{"compound": "the gas-phase oxidative addition Cu(hfac) + SiH4 → CuH(SiH3)(hfac)", "system": "hfac: hexafluoroacetylacetonate", "method": "PBE0-D3(BJ)//ωB97X-D3(BJ)", "remark": "the same calculation in ωB97M-V missed its lab check on transition metals' reaction enthalpies; a species has a lower, rearranged form; a species is a high-lying triplet, not what would really form", "enthalpy of reaction at 298 K [kJ/mol]": 181.4}
{"compound": "gas-phase proton-transfer reaction SiBr4 + CH3OH → SiBr3OCH3 + HBr", "method": "PBE0-D3(BJ)//ωB97X-D3(BJ)", "enthalpy of reaction at 298 K [kJ/mol]": -27.3}
{"compound": "the gas-phase reaction MoOF4 + SiH3OH → Mo(OSiH3)(OH)F4", "system": "second reactant: a molecular model of a lone silanol, in its smallest model; surface modeled: silica", "method": "CCSD(T)//ωB97X-D3(BJ)", "remark": "not checked against measurements", "enthalpy of reaction at 298 K [kJ/mol]": 33.0}
{"compound": "gas-phase reaction Al(C2H5)2(MeCp) → Al(C2H5)(MeCp)(CH2) + CH3", "method": "RPBE//PBE0-D3(BJ)", "remark": "not checked against measurements", "reaction enthalpy at 298 K [kJ/mol]": 305.9}
{"compound": "the gas-phase reaction SiCl3(CH2CH2CH3) + SiH3OH → SiCl2(OSiH3)(CH2CH2CH3) + HCl", "system": "second reactant: a molecular model of a lone silanol, in its smallest model; surface modeled: silica", "method": "CCSD(T)//ωB97X-D3(BJ)", "remark": "not checked against measurements", "enthalpy of reaction at 298 K [kJ/mol]": -38.5}
{"compound": "gas-phase reaction Al(CH3CH(CH3)O)(CH3)2 + SiH3NHSiH3 → Al(N(SiH3)2)(CH3)2 + CH3CH(CH3)OH", "system": "second reactant: a molecular model of an imide bridge; surface modeled: silicon nitride", "method": "PBE0-D3(BJ)//ωB97X-D3(BJ)", "remark": "not checked against measurements", "enthalpy of reaction at 298 K [kJ/mol]": 27.2}
{"compound": "MoCl5 + SiCl3 → MoCl4 + SiCl4 (abstraction, gas phase)", "method": "CCSD(T)//ωB97X-D3(BJ)", "remark": "the same calculation in ωB97M-V missed its lab check on transition metals' reaction enthalpies", "enthalpy of reaction at 298 K [kJ/mol]": -280.3}
{"compound": "the gas-phase protolysis SnCl4 + HI → SnCl3I + HCl", "method": "PBE0-D3(BJ)//ωB97X-D3(BJ)", "enthalpy of reaction at 298 K [kJ/mol]": -26.1}
{"compound": "gas-phase reaction AlH2(MeCp) → AlH(MeCp) + H", "method": "ωB97M-V//PBE0-D3(BJ)", "remark": "not checked against measurements", "reaction enthalpy at 298 K [kJ/mol]": 341.8}
{"compound": "gas-phase reaction Pt(MeCp)HMe2 → Pt(MeCp)Me + CH4", "method": "ωB97M-V//PBE0-D3(BJ)", "remark": "not checked against measurements; a ground state's spin is unsure", "reaction enthalpy at 298 K [kJ/mol]": 100.5, "free energy change ΔG for the reaction at 298 K, 1 bar [kJ/mol]": 58, "free energy change ΔG for the reaction at 500 K, 1 bar [kJ/mol]": 27, "free energy change ΔG for the reaction at 700 K, 1 bar [kJ/mol]": -3}
{"compound": "gas-phase reaction SiH3(NEtMe) → SiH3(NHMe) + C2H4", "method": "r2SCAN-D4//PBE0-D3(BJ)", "remark": "not checked against measurements", "reaction enthalpy at 298 K [kJ/mol]": 81.5}
{"compound": "the gas-phase reaction HfI4 + SiH(OSiH3)3 → HfHI3 + SiI(OSiH3)3", "system": "second reactant: a molecular model of a hydride; surface modeled: silica", "method": "PBE0-D3(BJ)//ωB97X-D3(BJ)", "remark": "not checked against measurements", "enthalpy of reaction at 298 K [kJ/mol]": 106.2}
{"compound": "gas-phase reaction InCp + NH3 → In(NH2) + CpH", "method": "CCSD(T)//PBE0-D3(BJ)", "remark": "not checked against measurements", "reaction enthalpy at 298 K [kJ/mol]": 117.6}
{"compound": "gas-phase reaction NiBr2 + H2 → NiHBr + HBr", "method": "CCSD(T)//PBE0-D3(BJ)", "remark": "not checked against measurements; the program warned about an electronic state", "reaction enthalpy at 298 K [kJ/mol]": 134.9}
{"compound": "the gas-phase reaction CH3N(CH3)CHCHN(CH3)CH3 → 2 CH3N(CH)CH3", "method": "ωB97M(2)//PBE0-D3(BJ)", "remark": "not checked against measurements", "reaction enthalpy at 298 K [kJ/mol]": 355.3}
{"compound": "gas-phase reaction GeH3(NH2) → GeH2 + NH3", "method": "PBE0-D3(BJ)", "remark": "not checked against measurements", "reaction enthalpy at 298 K [kJ/mol]": 148.9, "ΔS_rxn at 298 K and 1 bar [J/(mol K)]": 137}
{"compound": "gas-phase reaction Al(CH3)3 + Si(NH2)(OSiH3)3 → Al(CH3)2(NH2) + Si(CH3)(OSiH3)3", "system": "second reactant: a molecular model of an amino group on oxide; surface modeled: silicon oxynitride", "method": "PW6B95-D3(BJ)//ωB97X-D3(BJ)", "remark": "not checked against measurements", "enthalpy of reaction at 298 K [kJ/mol]": -42.3}
{"compound": "silyl-transfer reaction NbF5 + SiH2Cl2 → Nb(SiHCl2)F4 + HF in the gas phase", "method": "CCSD(T)//ωB97X-D3(BJ)", "remark": "not checked against measurements", "enthalpy of reaction at 298 K [kJ/mol]": 157.5}
{"compound": "gas-phase reaction TiCl3(NHEt) → TiHCl3 + HN=CHMe", "method": "CCSD(T)//PBE0-D3(BJ)", "remark": "not checked against measurements", "reaction enthalpy at 298 K [kJ/mol]": 224.5}
{"compound": "gas-phase reaction GeCl3(NEtMe) → GeCl3(NHMe) + C2H4", "method": "PBE0-D3(BJ)", "remark": "not checked against measurements", "reaction enthalpy at 298 K [kJ/mol]": 93.4, "ΔS_rxn at 298 K and 1 bar [J/(mol K)]": 169}
{"compound": "gas-phase reaction Ge(NEt2)2 → Ge(NHEt)(NEt2) + C2H4", "method": "CCSD(T)//PBE0-D3(BJ)", "remark": "not checked against measurements", "reaction enthalpy at 298 K [kJ/mol]": 55.4}
{"compound": "gas-phase reaction GeMe3(NEt2) → GeHMe3 + EtN=CHMe", "method": "ωB97M-V//PBE0-D3(BJ)", "remark": "not checked against measurements", "reaction enthalpy at 298 K [kJ/mol]": 81.4, "free energy change ΔG for the reaction at 298 K, 1 bar [kJ/mol]": 29, "free energy change ΔG for the reaction at 500 K, 1 bar [kJ/mol]": -8, "free energy change ΔG for the reaction at 700 K, 1 bar [kJ/mol]": -46}
{"compound": "the gas-phase abstraction PtCl2(CO)2 + CH3 → PtCl(CO)2 + CH3Cl", "method": "ωB97M-V//ωB97X-D3(BJ)", "remark": "this method missed its lab check on transition metals' reaction enthalpies; strong spin-orbit coupling is left out", "enthalpy of reaction at 298 K [kJ/mol]": -35.1, "Gibbs free energy of reaction at 100 °C and 1 bar [kJ/mol]": -46.2, "Gibbs free energy of reaction at 200 °C and 1 bar [kJ/mol]": -48.7, "Gibbs free energy of reaction at 300 °C and 1 bar [kJ/mol]": -50.8, "Gibbs free energy of reaction at 400 °C and 1 bar [kJ/mol]": -52.7}
{"compound": "gas-phase reaction cyclo[C(CH2CH3)CH2CH2CHCHCH] → cyclo[C(CHCH3)CH2CHCHCHCH] + H2", "method": "r2SCAN+rVV10//PBE0-D3(BJ)", "remark": "not checked against measurements", "reaction enthalpy at 298 K [kJ/mol]": 99.0}